DFT results

rhombohedral InGaNSb (R3m) by MACE-MPA-0 (machine-learned potential) (remark: without LO-TO splitting) => top optical phonon 465 cm⁻¹